formula	space group	system	method	result
Ti5Pt3Ni2Ge5	C2	at a pressure of 5 GPa	GGA-PBEsol	calculated Eg^dir 0.876 eV
CI4	I-42m	+1.6% uniaxial deformation along [110]	B3LYP	calculated Eg^dir 2.354 eV
NaAlSiSe4	I-4	-	HSE	calculated Eg^dir 3.855 eV; hole effective mass (harmonic mean over directions) 1.229 m_0
C13H12N2O2	P-1	at 1 GPa	DSH	calculated Eg^dir 5.160 eV